Calculated properties

| formula | space group | system | theory | calculated minimum direct energy gap [eV] |
|---|---|---|---|---|
| ordered Sn0.0625Si0.25Ge0.6875 | #6 | +2% equibiaxial strain in (010) | hybrid DFT (HSE06) | 0.484 |